Ga2GeO5 (No. 175) by DFT-r2SCAN -> calculated band gap 3.25 eV
NaCdInI2Br2 (No. 62) by DFT-r2SCAN -> calculated band gap 2.33 eV
BaLaAlO4 (Pnma) by DFT-HSE06 -> calculated band gap 4.30 eV
Cs3RbPtTe (No. 26) by DD-r²SCANH with spin-orbit coupling -> calculated band gap 2.85 eV
K5Au3Hf4O12 (No. 12) by DFT-HSE06 -> calculated band gap 3.31 eV
MgInGaS4 (No. 91) by r²SCAN+rVV10 -> calculated band gap 1.54 eV
Li6Zn3Ga2WS12 (No. 16) by DFT-HSE06 -> calculated band gap 1.15 eV
CdSiI2F4 (No. 82) by DFT-r2SCAN -> calculated band gap 3.11 eV
Tc3As7 (No. 229) by r²SCAN+rVV10 -> calculated band gap 0.00 eV
Ni2ZrAl (Fm-3m) by DFT-r2SCAN -> calculated band gap 0.00 eV [expt.: band gap 0 eV (Heusler, a metal, no gap)]
CdAl2SiP4 (No. 36) by DFT-HSE06 -> calculated band gap 1.76 eV
α-LiAlO2 (R-3m) by DFT-HSE06 -> calculated band gap 8.42 eV
alpha-V2O5 (Pmmn) by r²SCAN+D4 -> calculated band gap 2.12 eV [expt.: band gap 2.3 eV]
Ge2MoN4 (No. 187) by DFT-r2SCAN -> calculated band gap 0.85 eV
TlGa15As16 (I-43m) by DFT-r2SCAN -> calculated band gap 0.74 eV
LiGa5S8 (No. 5) by an optimally tuned hybrid with spin-orbit coupling -> calculated band gap 3.45 eV
Ca2TaSbO7 (No. 74) by DFT-HSE06 -> calculated band gap 3.02 eV
Ga2Ti2O7 (P21/c) by DFT-HSE06 -> calculated band gap 5.21 eV
BaLaH3O (No. 129) by DFT-HSE06 -> calculated band gap 2.32 eV
CsPt2Ge2 (No. 74) by DFT-r2SCAN -> calculated band gap 0.00 eV
ScZr2Al (I4/mmm) by DFT-r2SCAN -> calculated band gap 0.00 eV
PbZn2O4 (No. 91) by r²SCAN+rVV10 -> calculated band gap 0.80 eV
R-Nb2O5 (No. 12) by DFT-HSE06 -> calculated band gap 3.86 eV [expt.: Nb2O5 (phase not stated): band gap 3.4 eV (approximate)]
Ba2Mg2Zn2B3As4N3 (P-1) by DFT-HSE06 -> calculated band gap 0.97 eV